compound; symmetry; system; theory; remark; result
CdZn5S6; P3m1, No. 156; -; Stillinger-Weber (force field); -; "polycrystalline shear modulus in the Voigt-Reuss-Hill approximation 27.61 GPa; Hill Young's modulus EH 74.12 GPa; elastic constant C11 116.1 GPa; elastic constant C12 55.92 GPa; elastic constant C13 59.04 GPa; elastic constant C33 124.8 GPa"
Fe2PdNi; P3m1; -; EAM (force field); -; atomic volume 12.5 Å³/atom
WC-type MoP; -; -2.4% uniaxial strain along [0001], other dimensions held; DFT (LDA); -; "density of states within about 0.2 eV of the Fermi energy 0.387 states/eV per atom; average Fermi velocity 6.288 10⁵ m/s; energy relative to the unstrained structure 14.37 meV atom⁻¹; σ_uniaxial (tensile > 0) -13.76 GPa"
TiMnO4; Cmmm, No. 65; -; SevenNet-l3i5 (machine-learned potential); -; frequency of the lowest Γ-point optical mode (negative values denote imaginary frequencies) 131.6 cm⁻¹
HfVO4; P-4m2, No. 115; on the lattice of HfSnO4; RPBE; -; net magnetization 0.17 μB per atom
Ta3NbSe10; P4mm; -; DFT-PBE; -; atomic volume 40.0 Å³/atom
YIn5N6; C2/m, No. 12; -; PET-OMat-S (machine-learned potential); -; atomic volume 13.4 Å³/atom
V2WMoTe8; Pmm2, No. 25; -; TPSS; doubtful: it includes the strain energy of another functional's geometry; formation energy per atom -0.21 eV/atom
RuNiGe4; R-3m, No. 166; +3% biaxial strain in the (11-20) plane; DFT-PBEsol; -; "unit-cell parameter a 4.103 Å; c-axis lattice parameter 20.72 Å; calculated density 7.719 g/cc; mean nearest-neighbour distance 2.476 Å; minimum distance from Ni to its nearest neighbors 2.459 Å; first-shell Ni bond distance (max.) 2.534 Å"
Li4Au2GaPb; R3m, No. 160; -1% biaxial strain in the (10-10) plane; DFT-PBEsol; -; density of states within about 0.2 eV of the Fermi energy 0.281 states/eV per atom
ZrSi5N8; I-4, No. 82; -; DFT-PBE; -; "calculated density 3.800 g/cc; mean nearest-neighbour distance 1.768 Å; unit-cell parameter a 6.716 Å; c-axis lattice parameter 6.659 Å; ⟨d⟩ from the Zr site to its 4 NNs 2.010 Å"
SnGe; F-43m; -1.5% biaxial strain in the (001) plane; DFT-PBEsol; -; "density of states within about 0.2 eV of the Fermi energy 0.041 states/eV per atom; energy relative to the unstrained structure 3.795 meV atom⁻¹; average in-plane stress (σxx + σyy)/2 (tensile > 0) -1.354 GPa"
LiSrGaP2; I-4m2, No. 119; +1% uniaxial strain along [110]; r2SCAN+D3(BJ); -; calculated min. direct gap 1.171 eV
α-MoCl3; C2/m; -; HSE06@PBE; -; net magnetization 0.00 μB per atom
GaAlNAs; Pmm2, No. 25; -; PET-MAD-S 1.6 (machine-learned potential); -; elastic Debye temperature θD 461.2 K
Cs2PbSnI6; P4/mmm, No. 123; -; DFT-PBE; without LO-TO splitting; maximum zone-center phonon frequency (no LO-TO splitting) 107 cm⁻¹
Ge2SbScO5; P3m1, No. 156; -; LAK; -; calculated band gap 0.00 eV
Sc7InN8; C2/m; +2.25% uniaxial strain along [010]; rVV10; -; calculated min. direct gap 0.473 eV
Mg3Cd2ZnSe6; P1, No. 1; P1 order with 60% unlike pairs; DFT (LDA); -; conduction-band effective mass 0.12 m₀
PdAuSn4Sb4; C222, No. 21; -; LAK; doubtful: it includes the strain energy of another functional's geometry; formation energy per atom 0.20 eV/atom
TlScS2; P63/mmc, No. 194; +2% biaxial strain in the (0001) plane; DFT-PBEsol; -; calculated min. direct gap 1.381 eV
Mg2CdZn2O5; R3m, No. 160; -3% uniaxial strain along [0001]; DFT-PBEsol; -; conduction-band effective mass 0.19 m₀
erniggliite (Tl2As2SnS6); -; -; GLLB-SC; doubtful; harmonic mean of the directional hole effective masses 0.835 m₀
MoAl; Cmmm, No. 65; -; DFT-PBEsol; -; atomic volume 15.0 Å³/atom